Simulation summary

| formula | case | method | remark | E_a [eV] | reverse barrier from the adsorbed products [eV] | largest energy rise from any state to any later state along the reaction coordinate, including product desorption [eV] |
|---|---|---|---|---|---|---|
| a-SiO2 slab with a surface OH concentration of 4.1 per nm² | reaction O-H* + O-SnMe(NMe2)2* → (O)2SnMe(NMe2)* + HNMe2 (later ligand exchange; following O-H* + SnMe(NMe2)3 → O-SnMe(NMe2)2* + HNMe2; the grafted Sn is bonded to one O of the surface), cell area 1.45 nm² | r²SCAN+rVV10 | this method missed its lab check on barriers; a higher saddle may lie on the way; one patch of a glass that a learned potential made | 0.43 | 0.91 | 1.08 |